Task: estimate the DD-PBE0 on HSE06 geometries result for the (Y(Hf)–C(O)) defect complex in baddeleyite-type hafnium(IV) oxide (charge 0, spin 1/2, on the O site with 3 Hf at a mean 2.08 Å, about C1 symmetry, nucleus: Hf with 7 O at 2.05 to 2.22 Å, 3.09 Å from the atom with the most spin) (remark: the isotropic part lacks core polarization).
Answer: ¹⁷⁷Hf isotropic hyperfine parameter a_iso 12.4 MHz and axial part (A∥ − A_iso)/2 of the ¹⁷⁷Hf hyperfine tensor 0.84 MHz